DFT results

MoSi8TaW2 in P2/m was studied in LAK, where its electronic density of states near the Fermi level (within about 0.4 eV) equals 0.219 states/eV per atom.
A neutral missing cobalt atom (V_Co) (site 2 of 2) in Co6MoTa in P-6m2 (24-atom host supercell) was studied in r2SCAN meta-GGA, where its electronic density of states near the Fermi level (within about 0.4 eV) equals 0.892 states/eV per atom.
Within rSCAN, a neutral Ba vacancy in cubic perovskite BaMoO3 in Pm-3m (40-atom cell) is found to have an electronic density of states near the Fermi level (within about 0.4 eV) of 0.372 states/eV per atom.
Within DFT (PBEsol), C substituting for N (next to 2 Mo and 4 Nb) in NbMoN2 in Pmm2 (25% C) is found to have an electronic density of states near the Fermi level (within about 0.4 eV) of 0.250 states/eV per atom.
Palladium on the nickel site (Pd_Ni) in AlCuNiRu in F-43m (substituted fraction x = 1/8) was studied in DFT (PBEsol), where its electronic density of states near the Fermi level (within about 0.4 eV) equals 1.055 states/eV per atom, its DOS spin polarization near E_F equals -28.47 %, its net spin magnetisation per cell equals 5.768 Bohr magnetons and its maximum spin magnetic moment on a single atom equals 0.462 Bohr magnetons.
AgAlCoO3 in Imm2 was studied in PBE+rVV10L (remark: not the ground state), where its electronic density of states near the Fermi level (within about 0.4 eV) equals 0.314 states/eV per atom, its DOS spin polarization near E_F equals -90.21 % and its maximum spin magnetic moment on a single atom equals 2.504 Bohr magnetons.
Within DFT-LDA, neutral hydrogen at an interstitial site (H_i) in NbPdS6Ta in Cm (27-atom host supercell) is found to have an electronic density of states near the Fermi level (within about 0.4 eV) of 0.189 states/eV per atom.
Within DFT (PBE), yttrium on the strontium site (Y_Sr) in Cu2O3Sr in Pmmn (substituted fraction x = 1/8) is found to have an electronic density of states near the Fermi level (within about 0.4 eV) of 0.320 states/eV per atom.
Within DFT-LDA, NbS3SeW in P3m1 is found to have an electronic density of states near the Fermi level (within about 0.4 eV) of 0.380 states/eV per atom.
Within DFT (PBEsol), a neutral missing aluminum atom (V_Al) in Al2CoCu in P4/mmm (32-atom host supercell) is found to have an electronic density of states near the Fermi level (within about 0.4 eV) of 0.459 states/eV per atom.
Niobium on the rhenium site (Nb_Re) in cubic O3Re in Pm-3m (substituted fraction x = 1/8) was studied in vdW-DF-C09 (remark: doubtful), where its electronic density of states near the Fermi level (within about 0.4 eV) equals 0.236 states/eV per atom.
A neutral missing gallium atom (V_Ga) (next to 8 Ga, 3 Nb and 1 Ta) in Ga6NbTa in C2/m (24-atom host supercell) was studied in PW91, where its electronic density of states near the Fermi level (within about 0.4 eV) equals 0.319 states/eV per atom.
rock-salt CTa in Fm-3m was studied in MS2, where its electronic density of states near the Fermi level (within about 0.4 eV) equals 0.300 states/eV per atom.
Ni4ZnZr in F-43m was studied in DFT (PBE), where its electronic density of states near the Fermi level (within about 0.4 eV) equals 0.678 states/eV per atom.
Within DFT (PBE), a neutral missing oxygen atom (V_O) (next to 4 Y) in O7Ru2Y2 pyrochlore (44-atom host supercell) (remark: doubtful) is found to have an electronic density of states near the Fermi level (within about 0.4 eV) of 0.545 states/eV per atom, a DOS spin polarization near E_F of -4.15 %, a net spin magnetisation per cell of 0.553 Bohr magnetons and a maximum spin magnetic moment on a single atom of 1.187 Bohr magnetons.
Within r2SCAN+D3(BJ), a neutral missing sulfur atom (V_S) (site 4 of 4) in Mo3ReS8 in Pmm2 (24-atom host supercell) is found to have an electronic density of states near the Fermi level (within about 0.4 eV) of 0.189 states/eV per atom.